Simulation summary

crystal & case & method & remark & shortest edge of the pseudocubic cell [Å] & middle edge of the pseudocubic cell [Å] & longest edge of the pseudocubic cell [Å] \\
\hline
ZrO$_2$ (Pca2₁) & on a (101) polar-phase template at -3% epitaxial strain, each phase in its own minimum-energy orientation & DFT-LDA & not checked against measurements & 4.866 & 5.020 & 5.218 \\